Q: What does DFT (PBEsol) give for BaSnO3 (Pm-3m) (cubic perovskite, uniaxial tension along [111], lateral stresses relaxed) (remark: the same calculation in r2SCAN missed its lab check; in r2SCAN an instability sets in before the peak)?
A: The ideal strength in tension (first peak of the true stress vs. strain curve) is 35.2 GPa.